Ge1 O8 Si2 Sn1 [P1] | RPBE (remark: doubtful: it includes the strain energy of another functional's geometry) | formation energy per atom -1.87 eV atom⁻¹
costibite CoSbS [Pmn21], (010) surface, 9.7 Å film | DFT (PBEsol) | work function Φ 4.35 eV